DFT results

Crystal	Case	Theory	Remark	Thermodynamic threshold (T = 0 K) [eV]
gas-phase dissociative ionization e⁻ + MoMeF → MoF + CH3⁺ + 2 e⁻	-	B2GP-PLYP-D3(BJ)//ωB97X-D3(BJ)	not checked against measurements	12.22
the gas-phase dissociative electron attachment e⁻ + GaMe2(SMe) → GaMe(SMe) + CH3⁻	-	PBE0-D3(BJ)//ωB97X-D3(BJ)	not checked against measurements	3.15
the gas-phase dissociative ionization e⁻ + TaO(OMe)3 → TaO(OMe)2 + OCH3⁺ (rearranged) + 2 e⁻	-	B2GP-PLYP-D3(BJ)//ωB97X-D3(BJ)	not checked against measurements	12.23
gas-phase dissociative electron attachment e⁻ + SiH2(nPr) → SiH(nPr) + H⁻	-	ωB97M-V//ωB97X-D3(BJ)	not checked against measurements	1.96
dissociative electron attachment to gas-phase MnOCl yielding Cl⁻ and MnO	-	B2GP-PLYP-D3(BJ)//ωB97X-D3(BJ)	not checked against measurements	0.46
gas-phase dissociative ionization e⁻ + GaMe(NMe2)2 → GaMe(NMe2) + NMe2⁺ + 2 e⁻	-	r2SCAN-D4//ωB97X-D3(BJ)	not checked against measurements; a ground state's spin is unsure; the ion is taken intact, though it has a lower isomer	11.53
gas-phase dissociative ionization e⁻ + AlMe(NHMe) → AlMe⁺ + NHMe + 2 e⁻	-	B2GP-PLYP-D3(BJ)//ωB97X-D3(BJ)	not checked against measurements	10.38
CF3OCHF⁺ formation from gas-phase CF3OCHF2 (e⁻ + CF3OCHF2 → CF3OCHF⁺ + F + 2e⁻)	parent molecule: difluoromethyl trifluoromethyl ether	ωB97M-V//ωB97X-D3(BJ)	-	13.09
gas-phase dissociative ionization e⁻ + InEt2Cl → InEtCl⁺ + C2H5 + 2 e⁻	-	PBE0-D3(BJ)//ωB97X-D3(BJ)	not checked against measurements	9.08
gas-phase dissociative ionization e⁻ + AsHEt → AsH + C2H5⁺ + 2 e⁻	-	CCSD(T)//ωB97X-D3(BJ)	not checked against measurements	10.42
gas-phase dissociative ionization e⁻ + InMe2(OSiH3) → InMe(OSiH3) + CH3⁺ + 2 e⁻	-	B2GP-PLYP-D3(BJ)//ωB97X-D3(BJ)	not checked against measurements	12.33
gas-phase dissociative electron attachment e⁻ + TiCl3(OtBu) → TiCl3 + OtBu⁻	-	r2SCAN-D4//ωB97X-D3(BJ)	not checked against measurements	2.65
gas-phase dissociative electron attachment e⁻ + Si(NEt2) → Si + NEt2⁻	-	CCSD(T)//ωB97X-D3(BJ)	not checked against measurements	3.17
the gas-phase dissociative ionization e⁻ + Rh(MeCp)(C4H6) → Rh(C4H6)⁺ + MeCp + 2 e⁻	ligand: butadiene	r2SCAN-D4//ωB97X-D3(BJ)	not checked against measurements	10.52
gas-phase dissociative ionization e⁻ + SiMe3(dmp) → SiMe2(dmp) + CH3⁺ + 2 e⁻	dmp: 3-dimethylaminopropyl	ωB97M-V//ωB97X-D3(BJ)	not checked against measurements	13.72
gas-phase dissociative electron attachment e⁻ + GeHEt → GeH + C2H5⁻	-	PBE0-D3(BJ)//ωB97X-D3(BJ)	not checked against measurements	2.85